Computed values

compound	space group	method	compression modulus [GPa]
Mg3TaPt4 intermetallic	No. 123	r²SCAN	155
strontium bismuth phosphide (Sr3BiP)	No. 221	r2SCAN+rVV10	34
NbPt12Zn3 intermetallic	No. 123	r²SCAN	242
Ru2AuGa3 intermetallic	No. 123	r²SCAN	179
Ti3GaC2	P63/mmc	r²SCAN	173
PdPt6Sn intermetallic	No. 123	r²SCAN	236
Au5GeBi	No. 123	r²SCAN	102
yttrium scandium arsenide (YSc4As5)	No. 71	r²SCAN	89